First-principles data

| compound | functional | remark | surface-diffusion hop rate per path, second-lowest-barrier direction, 25 °C [s⁻¹] | surface-diffusion hop rate per path, second-lowest-barrier direction, 100 °C [s⁻¹] | surface-diffusion hop rate per path, second-lowest-barrier direction, 250 °C [s⁻¹] | surface-diffusion hop rate per path, second-lowest-barrier direction, 400 °C [s⁻¹] |
|---|---|---|---|---|---|---|
| Y_1 on clean GaN(101̄0) | transition-state theory on PBEsol with r2SCAN+rVV10's prefactor | the same calculation in r2SCAN+rVV10 missed its lab check on barriers; the adatom is metastable, as it's lower once it enters or rearranges the surface | 1e-37 | 1.1e-27 | 2.8e-16 | 6e-10 |
| Si monomer on W(211) | transition-state theory on r2SCAN+rVV10 with PBEsol's prefactor | this method missed its lab check on barriers; the program warned about an electronic state; the slab's magnetism may be an artefact | 1.7e-19 | 3.6e-13 | 5.8e-06 | 0.058 |
| a single Ti adatom on Cu(110) under 3% of biaxial compression | transition-state theory on r2SCAN+rVV10 | not checked against measurements; the adatom is metastable, as it's lower once it enters or rearranges the surface | 5.1e-12 | 3.5e-07 | 0.11 | 130 |
| Co monomer on Mo(211) | transition-state theory on r2SCAN+rVV10 | this method missed its lab check on barriers; functionals disagree on its spin; the slab's magnetism may be an artefact | 1.2e-12 | 9.7e-08 | 0.039 | 49 |
| Ge_1 on clean InP(110) | transition-state theory on rev-vdW-DF2 with r2SCAN+rVV10's prefactor | the same calculation in r2SCAN+rVV10 missed its lab check on barriers; a lower route may have been missed; the prefactor is assumed, and may be tenfold off | 11 | 2100 | 880000 | 2.5e+07 |